compound, symmetry, system, functional, remark, result
stannite Cu2HgGeTe4, -, -, HSEsol+SOC, doubtful: the gap is so narrow that the bands may be crossed or inverted, calculated minimum vertical band gap 0.081 eV
NbTi2Si2C5, P3m1, "Ga replacing Si (site 1 of 2), 1 out of 8", r²SCAN, -, lattice constant a 3.264 Å; c lattice constant 13.38 Å; average distance from the dopant site to its 4 nearest neighbors 2.057 Å; per-atom volume change ΔV/V0 0.930 %
CaPtPdGa2(100) surface, P4/nmm, film thickness 6.1 Å, HISS, doubtful, D(E) averaged from about 0.2 eV below to about 0.2 eV above EF 0.288 states/eV per atom
Y4Au3Zn, P4/mmm, "neutral Zn vacancy, 32-atom cell", HSEsol, -, D(E) averaged from about 0.4 eV below to about 0.4 eV above EF 0.508 states/eV per atom
Si7GeSn6, Imm2, "neutral Sn vacancy (site 2 of 6), 28-atom supercell, referenced to the pure elements", r²SCAN, doubtful: a reported test of magnetic order or of stability may not show what is said of it, defect formation enthalpy ΔHf 2.1 eV
Pt2Te3, R-3m, -, HSE06+D3(BJ), -, D(E) averaged from about 0.4 eV below to about 0.4 eV above EF 0.204 states/eV per atom
Na2SrCoO4, I-4, "(100) surface, 8.5 Å film", HISS, -, maximum spin magnetic moment on a single atom 2.333 μB
MgMoRh2, P4/mmm, "neutral Rh vacancy, 32-atom cell", r²SCAN, -, mean outward NN displacement Δr around the defect -0.004 Å; greatest distance moved by any host atom 0.071 Å